Calculated properties

At the LAK on r2SCAN geometries level, an O atom (bonded to 1 In, 1 Ga and 2 Zn; 2.81 Å from the defect) at an O vacancy (charge 0; the missing O was bonded to 2 In and 1 Zn; nearest metals Zn at 1.3 Å, In at 2.1 Å, In at 2.2 Å, Ga at 2.9 Å and Ga at 3.0 Å) in amorphous 2:1:3 indium-gallium-zinc oxide (remark: such values missed their lab check; a learned potential made the glass) shows a C_Q(¹⁷O) of 2.04 MHz. At the HSE06 hybrid DFT level, F on O's site next to interstitial H in alpha-Al2O3 [R-3c] (net spin 1 μB at charge +3 and 0 μB at charge +2, in a metastable form at charge +3) (remark: the pair isn't bound at some charges; such values missed their lab check) shows a 1D effective phonon energy ħΩ, charge +3, +3/+2 CCD of 56 meV, a Franck–Condon relaxation energy in charge state +2 after a vertical transition from charge state +3 of 1.57 eV, a Huang–Rhys factor S for relaxation in charge state +2 from the geometry of charge state +3 of 23, a 1D effective phonon energy ħΩ, charge +2, +3/+2 CCD of 62 meV and a FWHM at 0 K of the luminescence from electron capture by a centre of charge +3 of 0.81 eV. According to r2SCAN+rVV10, the reaction Sn-O + NH3 → Sn-NH2 + H-O of one molecule with one Sn-O bond in amorphous ZnSnO₃ network (saddle point for a typical Sn–O bond (2.04 Å), Sn coordinated by 6 O, leaving O coordinated by 2 Sn and 1 Zn, angles to the bond 127° and 128°) (remark: a learned potential made the glass; other bonds change too; a higher saddle may lie on the way) has a distance between the attacked Sn and the leaving O of 2.26 Å, a Sn–N distance (attacked atom to the molecule's N) of 2.50 Å, a distance d(N–H) between the molecule's N and the H being transferred of 1.62 Å and a leaving O–transferred H separation of 1.02 Å. According to DFT (PBEsol), the band of the Si-N stretch of NH2 bonded to Hf and Si (one mode per cell) at the reacting site before the step N-Hf(NH2)(NMe2)2* + NH3 → N-Hf(NH2)2(NMe2)* + HNMe2 (earlier: Hf(NMe2)4 binds at N-H and loses NMe2 as HNMe2, then NH3 replaces the grafted group's NMe2 with NH2, releasing HNMe2) on β-Si3N4(0001) with 6.0 NH2 and 6.0 NH per nm² (1.5 nm² cell) (remark: not checked against measurements) has an IR band intensity per simulation cell (electric field along the surface normal) of 60 km/mol. According to PBEsol ΔSCF on r2SCAN geometries, a defect pair of a nitrogen-for-carbon substitution and a beryllium-for-silicon substitution in 4H-silicon carbide (4H polytype, charge -1, on the Si site with 4 C at 1.89 to 1.90 Å and the C site with 4 Si at 1.88 to 1.90 Å, atom: Be with 3 C at 1.85 to 1.86 Å and 1 N at 2.09 Å, part of the defect) (remark: such values missed their lab check, which had only other elements) has a ΔE_B(Be 1s) relative to Be_Si (q = -2) of 1.04 eV. At the rev-vdW-DF2 level, an ordered monolayer of the alcohol C12H26O (R-OH → RO* + H*, R = dodecyl, H* on a surface anion) on bare tetragonal SrTiO3(001), TiO2-ended (surface density 3.3 molecules per nm², 1 in each cell) shows a number of gauche defects in the tails of 0 per cell, an average number of bonds to the surface of 1 per molecule and an O(molecule)–Ti(surface) bond length of 1.82 Å. At the binary-encounter-Bethe (BEB) theory on G0W0 levels//ωB97X-D3(BJ) level, gaseous Sn(OH)(dmap) (name: (1-dimethylamino-2-propoxo)(hydroxo)tin) (remark: not checked against measurements) shows a peak position of the electron-impact ionization cross section of 74 eV. At the r2SCAN-D4/SMD//B3LYP-D4 level, the aqueous cleavage of the Si-H bond of Si(CH3)3-H (a cluster model of hydrogen-rich SiC or SiCO) by HF (reactants plus 3 explicit H2O, etchant conc. 1 M, direct non-adduct route) (remark: this method missed its lab check; the change with temperature is unreliable) shows a decadic logarithm of the Eyring–Polanyi rate per bond in s⁻¹ at 80 °C with etchant at 1 mol dm⁻³ of -5.9. According to r2SCAN+rVV10, the reaction Si-O + H2 → Si-H + H-O of one molecule with one Si-O bond in amorphous SiO2 of low density (at one 1.62 Å bond picked for a low transition state, with the attacked Si bonded to 4 O, and the leaving O to 2 Si at an angle of 129° to the bond, with the molecule beside it, before it reacts) (remark: the glass is a bond-switching model) has a distance between the attacked Si and the leaving O of 1.62 Å, a distance between the attacked Si and the attacking H of the molecule of 3.29 Å, a distance between the attacking H of the molecule and the transferred H of 0.75 Å and a leaving O–transferred H separation of 3.20 Å. At the r2SCAN meta-GGA level, phosphorus diffusing interstitially in boron nitride (BN) [F4̄3m] (path: the lowest for long-range travel, charge +1) (remark: a rival form or path lies close; a doubtful electronic state; not checked against measurements) shows a pressure derivative of the migration barrier, dE_m/dP of 1.5 Å^3, a strain derivative of the migration barrier for biaxial strain in the (001) plane (tensile positive), minimum over orientations of -172 meV/%, a highest slope of migration energy vs. tensile biaxial strain in the (001) plane among hop orientations of 167 meV/%, a (∂E_m/∂ε)_min over orientations, uniaxial stress along [110], tension positive of -87 meV/% and a (∂E_m/∂ε)_max over orientations, uniaxial stress along [110], tension positive of 207 meV/%. At the HSE06 hybrid DFT level, Zn on Si's site in diamond cubic Si [Fd-3m] shows a nearest-neighbor Zn-Si distance (charge state -1) of 2.33 Å, an off-center displacement of Zn (charge state -1) of 0.04 Å, a nearest-neighbor Zn-Si distance (charge state -2) of 2.33 Å and an off-center displacement of Zn (charge state -2) of 0.03 Å. According to DFT-LDA, Y-substituted polar orthorhombic HfO₂ with Y on 6.25% of cation sites and 1.56% of the O sites vacant to compensate it (coherent with the (111) plane of the polar phase at 0% biaxial strain, in its own most stable orientation, one SQS supercell (Hf₃₀Y₂O₆₃)) (remark: not checked against measurements) has a film energy relative to the polar orthorhombic phase (Pca2_1) film of 0.0 meV per formula unit. At the ωB97M-V/SMD//B3LYP-D4 with 12 explicit outer waters level, the electrode reaction [Cu(C₂H₆O₂)(H₂O)₅]²⁺ + e⁻ = [Cu(C₂H₆O₂)(H₂O)₂]⁺ + 3 H₂O in aqueous solution (ligand, in any protonation state: ethylene glycol) (remark: the method's mean absolute error on like measurements is 0.19 V; a species often fell apart among outer waters) shows a standard electrode potential relative to the standard hydrogen electrode (SHE) of 0.23 V. According to DFT (PBEsol), a nitrogen-for-antimony substitution in gallium antimonide (GaSb) (uncharged) (remark: the host's gap nearly or wholly closes in this functional; sensitive to a small gap between the defect's levels) has a spring constant along the N–Ga axis for each of the 4 nearest Ga atoms of 3.4 eV/Å². At the BEEF-vdW on rev-vdW-DF2 geometries level, an ordered monolayer of the phosphonic acid C11H26NO3P (R-PO(OH)2 → RPO3H* + H*, R = 11-aminoundecyl, H* on a surface anion) on unmodified ZrO₂(1̄11) in the monoclinic phase (surface density 4.51 molecules per nm², 2 in each cell) (remark: this kind of calculation missed its lab check; such changes were mostly too negative; a proton has passed between the heads, so the equation gives their average form) shows a ΔWF upon coating (vacuum-level offset, band bending not included) of -1.09 eV. At the DFT (PBEsol) level, diffusion of the interstitial O along the metastable form of the coincidence interface of Al3Sc(111) with N-terminated wurtzite AlN(000-1) (4:13 surface unit cells, twist angle 13.9°, in-plane strain in AlN of 3.2% and 3.2%) (remark: the same calculation in r2SCAN missed its lab check; an idealized interface; the clean interface may be only metastable) shows a ΔE_m ([101̄]) of 1.27 eV, a ΔE_m ([1̄21̄]) of 1.27 eV, an excess migration barrier over bulk for the easiest direction of 0.84 eV and a migration barrier in the easiest direction minus the bulk's, plus the segregation energy of -1.20 eV.